Simulation summary

At the DFT-PBEsol level, substitutional nitrogen on the carbon site (next to 1 Al and 3 V) in AlVC2 (P6_3mc, no. 186) (6.25% N doping) (remark: doubtful) shows a net spin moment of the cell of 0.250 μB and a largest spin moment on one atom of 0.066 μB. According to DFT-PBEsol, substitutional antimony on the magnesium site (site 3 of 3) in Mg6ZnO7 (C2/m, no. 12) (1 out of 18) has a net spin moment of the cell of 0.999 μB and a largest spin moment on one atom of 0.157 μB. According to r2SCAN+D4, substitutional tellurium on the iodine site in demicheleite-(I) (BiSI) (1 out of 8) has a net spin moment of the cell of 1 μB and a largest spin moment on one atom of 0.448 μB. At the DFT-r2SCAN level, substitutional antimony on the germanium site in ordered MgZnSi0.5Ge0.5S4 (C2/m, no. 12) (1 out of 4) (remark: doubtful: the moment doesn't fit the electron count, so bands are partly filled on this k-mesh) shows a net spin moment of the cell of 0.750 μB and a largest spin moment on one atom of 0.102 μB. At the DFT-PBE level, N substituting for O (next to 1 Mg and 3 Zn) in MgZnO2 (P3m1) (under +2.4% of biaxial strain in the (0001) plane, 8.33% N) shows a net spin moment of the cell of 1 μB and a largest spin moment on one atom of 0.423 μB. According to DFT-PBE, substitutional iodine on the selenium site in ordered Cd0.5Hg0.5Se0.25Te0.75 (P3m1, no. 156) (1 out of 4) (remark: doubtful) has a net spin moment of the cell of 0.413 μB and a largest spin moment on one atom of 0.072 μB. According to DFT-r2SCAN, a neutral Cr vacancy in ZnCr2Se4 (Fd-3m) (28-atom cell) has a net spin moment of the cell of 18.01 μB and a largest spin moment on one atom of 3.125 μB. According to revPBE+D3, Ga substituting for Si (site 2 of 3) in Ge3Si3N8 (Pm) (1 in 6) (remark: doubtful: the moment doesn't fit the electron count, so bands are partly filled on this k-mesh) has a net spin moment of the cell of 0.678 μB and a largest spin moment on one atom of 0.078 μB. According to DFT-r2SCAN, neutral ruthenium on the phosphorus site in skutterudite EuRu4P12 (34 atoms/cell) has a net spin moment of the cell of 14.38 μB and a largest spin moment on one atom of 6.638 μB. At the DFT-r2SCAN level, substitutional calcium on the yttrium site (site 1 of 3) in LaY3O6 (P3m1, no. 156) (1 out of 12) shows a net spin moment of the cell of 1 μB and a largest spin moment on one atom of 0.256 μB. According to DFT-PBEsol, a neutral hydrogen vacancy in Mg3NH3 (Pm-3m, no. 221) (56 atoms/cell) (remark: doubtful) has a net spin moment of the cell of 0.999 μB. According to rev-vdW-DF2, substitutional tungsten on the vanadium site in SbVSe4 (P-6m2, no. 187) (1 in every 4, with +2% equibiaxial strain parallel to (0001) in the ordered crystal's frame) (remark: doubtful) has a net spin moment of the cell of 1.909 μB. According to BLYP, a neutral yttrium vacancy (site 2 of 3) in monoclinic Y2O3 (30 atoms/cell) has a net spin moment of the cell of 3 μB and a largest spin moment on one atom of 0.618 μB. At the DFT-PBE level, substitutional aluminum on the zinc site in ZnSiN2 (P3m1, no. 156) (1 out of 9) (remark: doubtful) shows a net spin moment of the cell of 0.435 μB and a largest spin moment on one atom of 0.013 μB. At the DFT-r2SCAN level, substitutional germanium on the arsenic site (site 2 of 7) in ordered In0.75Ga0.25P0.125As0.875 (Pm, no. 6) (1 out of 14) (remark: doubtful: the moment doesn't fit the electron count, so bands are partly filled on this k-mesh) shows a net spin moment of the cell of 0.519 μB and a largest spin moment on one atom of 0.079 μB. At the DFT-PBEsol level, substitutional phosphorus on the oxygen site (site 3 of 6) in Mg3InGaO6 (R3m, no. 160) (1 out of 18) shows a net spin moment of the cell of 1 μB and a largest spin moment on one atom of 0.317 μB.